formula	system	theory	remark	result
2L MoSSe (SMoSe–SeMoS, AbA BcB stacking)	stacking written from the bottom layer up, anion sites capitalized, field-effect doping with two symmetric gates, 300 K electronic temperature, no relaxation upon doping	rev-vdW-DF2 with spin-orbit coupling	not checked against measurements	fraction of carriers in layer 1 from the bottom at an electron density of 0.3×10¹³ cm⁻² 0.56; fraction of carriers in layer 2 from the bottom at an electron density of 0.3×10¹³ cm⁻² 0.44; fraction of carriers in layer 1 from the bottom at an electron density of 1×10¹³ cm⁻² 0.56; fraction of carriers in layer 2 from the bottom at an electron density of 1×10¹³ cm⁻² 0.44; fraction of carriers in layer 1 from the bottom at an electron density of 3×10¹³ cm⁻² 0.55; fraction of carriers in layer 2 from the bottom at an electron density of 3×10¹³ cm⁻² 0.45
a 4-layer stack of MoS2 in AbA BcB AbA BcB stacking	sites lettered from the bottom, anions in capitals, doped by two symmetric gates, carriers at 300 K, atoms held fixed	LDA	not checked against measurements	fraction of carriers in layer 1 from the bottom at an electron density of 0.3×10¹³ cm⁻² 0.17; fraction of carriers in layer 2 from the bottom at an electron density of 0.3×10¹³ cm⁻² 0.28; fraction of carriers in layer 3 from the bottom at an electron density of 0.3×10¹³ cm⁻² 0.41; fraction of carriers in layer 4 from the bottom at an electron density of 0.3×10¹³ cm⁻² 0.14; fraction of carriers in layer 1 from the bottom at an electron density of 1×10¹³ cm⁻² 0.19; fraction of carriers in layer 2 from the bottom at an electron density of 1×10¹³ cm⁻² 0.28
stack of two α-In2Se3-type In2S3 quintuple layers in the AcBbA BcCaB configuration with their tetrahedrally coordinated sides toward the van der Waals gap	stacking written from the bottom layer up, anion sites capitalized, field-effect doping with two symmetric gates, 300 K electronic temperature, no relaxation upon doping	r²SCAN+rVV10	not checked against measurements	fraction of carriers in layer 1 from the bottom at an electron density of 0.3×10¹³ cm⁻² 0.47; fraction of carriers in layer 2 from the bottom at an electron density of 0.3×10¹³ cm⁻² 0.53; fraction of carriers in layer 1 from the bottom at an electron density of 1×10¹³ cm⁻² 0.48; fraction of carriers in layer 2 from the bottom at an electron density of 1×10¹³ cm⁻² 0.52; fraction of carriers in layer 1 from the bottom at an electron density of 3×10¹³ cm⁻² 0.48; fraction of carriers in layer 2 from the bottom at an electron density of 3×10¹³ cm⁻² 0.52
AbA CaC-stacked parallel heterobilayer of MoSe2 atop WSe2	stacking order: bottom → top, anions: uppercase, lattices: strained to match, doping: symmetric dual gate, carrier temperature: 300 K, geometry: fixed	LDA	not checked against measurements	fraction of carriers in layer 1 from the bottom at an electron density of 0.3×10¹³ cm⁻² 0.24; fraction of carriers in layer 2 from the bottom at an electron density of 0.3×10¹³ cm⁻² 0.76; fraction of carriers in layer 1 from the bottom at an electron density of 1×10¹³ cm⁻² 0.25; fraction of carriers in layer 2 from the bottom at an electron density of 1×10¹³ cm⁻² 0.75; fraction of carriers in layer 1 from the bottom at an electron density of 3×10¹³ cm⁻² 0.28; fraction of carriers in layer 2 from the bottom at an electron density of 3×10¹³ cm⁻² 0.72